Zr2GaN [R3m] | DFT-HSE06 | near-Fermi-level density of states (DOS, window half-width ≈ 0.4 eV): 0.310 states/eV per atom
B4FeHf(010) slab [Cmmm, no. 65], film thickness 9.0 Å | MACE-MPA-0 (machine-learned potential) | surface energy: 2.67 J/m²
RaS3Sr2(10-10) slab [P-3m1, no. 164], film thickness 11.3 Å | DFT-HSE06 | computed lowest direct band-gap energy E_dir: 1.456 eV
PtSe6Ta2 [C2/m, no. 12] | optB88-vdW | near-Fermi-level density of states (DOS, window half-width ≈ 0.2 eV): 0.163 states/eV per atom
SrRh6As4 [P-6m2], Si substituting for As (9-fold site), 1 in 12 | DFT-HSE06 | substitutional energy: -1.17 eV
half-Heusler AsHfRh [F-43m, no. 216], Sc_Hf, 1 in every 8 substituted | DFT (LDA) | substitutional energy: 0.04 eV
ordered In0.8Ga0.2As0.2Sb0.8 [Imm2, no. 44] | DFT-HSE06 (remark: doubtful: it includes the strain energy of another functional's geometry) | E_form: -0.24 eV atom⁻¹
As4Ga5InP2 [Pmm2, no. 25], P_As⁰ (site 3 of 4), supercell of 24 atoms | DFT-r2SCAN | mean outward NN displacement Δr around the defect: -0.058 Å | largest displacement magnitude among host-lattice atoms: 0.060 Å